Simulation summary

Tl2PtBr5F (I4mm)
functional: PBEsol
calculated smallest direct gap: 1.210 eV

Bi1 Cs1 F4 (P4/mmm, No. 123)
functional: DD-PBE0
calculated smallest direct gap: 7.944 eV

Ba3 O9 Sr1 Ta2 (P-3m1, No. 164)
functional: HSE12s
calculated smallest direct gap: 5.303 eV

At3 Cs1 Rb2 (P-3m1, No. 164), +1% biaxial strain in the (0001) plane
functional: MS0
calculated smallest direct gap: 3.590 eV

chalcopyrite CuAlSe2 (I-42d)
functional: LDA
calculated smallest direct gap: 1.021 eV
experiment: band gap 2.7 eV

CuAlSTe (Cc), +3% biaxial strain in the (001) plane
functional: evGW@r2SCAN
calculated smallest direct gap: 2.122 eV

Bi2 Mg1 O4 (C2/m, No. 12)
functional: HISS
calculated smallest direct gap: 4.207 eV

NaInGeF6 (P312), on the lattice of NaInSnF6
functional: HSE06
calculated smallest direct gap: 5.194 eV